First-principles data

We ran r²SCAN+DMFT at 600 K with a fixed double counting, paramagnetic on HfTi2C2 (R-3m) and found that its paramagnet's gap by DMFT is 0.0 eV, its mass enhancement by DMFT is 1.11, its electronic heat capacity coefficient γ by DMFT, per formula unit is 7.2 mJ/(mol K²), its largest instantaneous local moment along one axis by DMFT is 1.51 μB and its paramagnet's largest lasting local moment along one axis by DMFT is 0.09 μB.
We ran r2SCAN on In2Tc2O7 (Fd-3m) and found that its bulk modulus is 201 GPa.
When YMo₅ (P2₁/c, #14) is calculated with r2SCAN, the volume is 18.1 Å³/atom.
We ran PBEsol on Sc2ZrFe (Cmcm) and found that its volume is 19.3 Å³/atom.
When CaSi₂Sb (P2₁, #4) is calculated with r2SCAN, the formation energy is -0.26 eV/atom.
We ran r²SCAN+rVV10 on Ti₂AuZnSb₃ (P3m1, #156) and found that its volume is 21.6 Å³/atom.
We ran r2SCAN on TiCuSi (Pnma) and found that its density is 5.68 g/cm³, its energy above competing phases is -41 meV/atom, its cohesive energy is 4.98 eV/atom and its states at Fermi level is 0.56 per eV per atom.
We ran r2SCAN on MnCoNi2Al2 (P4/mmm) and found that its shear modulus is 85 GPa and its Young's modulus is 217 GPa.
When YMn₂Cm₂O₄NCl₂ (P4̄m2, #115) is calculated with r2SCAN, the formation energy is -2.53 eV/atom.
We ran r2SCAN on Fe₃Co₄Sn (P4/mmm, #123) and found that its density is 8.75 g/cm³, its energy above competing phases is 48 meV/atom, its cohesive energy is 4.64 eV/atom and its states at Fermi level is 0.23 per eV per atom.
We ran r2SCAN on TiMoPt₂ (P4/nmm, #129) and found that its density is 14.31 g/cm³, its energy above competing phases is 105 meV/atom, its cohesive energy is 6.05 eV/atom and its states at Fermi level is 0.85 per eV per atom.
We ran a learned potential, on a structure that the potential relaxed and DFT didn't on CsFeAuCrV₂O₉ (P2₁/m, #11) and found that its volume by a learned potential, on a structure that it relaxed and DFT didn't is 14.85 Å³ per atom, its formation energy by a learned potential, on a structure that it relaxed and DFT didn't is -2.006 eV per atom and its energy above rivals by a learned potential, on a structure that it relaxed and DFT didn't is 79 meV per atom.